When the reaction Ru(tmm)(CO)3 → Ru(tmm)(CO)2* + CO (Ru(tmm)(CO)3 = tricarbonyl(trimethylenemethane)ruthenium) on bare amorphous Al₂O₃ substrate (A = 1.11 nm² per cell) is calculated with r²SCAN+rVV10 (remark: one patch of a glass that a learned potential made), the length of the new Ru-O bond in the product is 2.08 Å. When the reaction OMe* + RuO4 → RuO4(OMe)* (bound by one of its O in the place of that OMe) on low-cristobalite SiO₂(101) carrying 4.9 surface-bound OCH₃ species per nm² (A = 1.63 nm² per cell) is calculated with r²SCAN+rVV10, the length of the new Ru-O bond in the product is 1.94 Å and the length of the new O-Si bond in the product is 1.62 Å.